Calculated properties

Within RPBE ΔSCF on r2SCAN+rVV10 geometries, a surface Au atom (bonded to 9 Au, and to Mo of the adsorbate; 0.1 Å above the adsorbate-free surface's top heavy atom) beside the adsorbed product of the step MoO2Cl2 → MoO2Cl* + Cl* on bare Au(111) (coverage 0.86 per nm²) (remark: its lab check passed, but had no case like this; the real surface's full reconstruction is left out; the product may have lower forms) is found to have an Au 4f7/2 core-level binding energy (CLBE, Fermi-level reference, aligned to one measured peak) of 83.97 eV and an Au 4f7/2 binding energy shift relative to the substrate peak of 0.03 eV.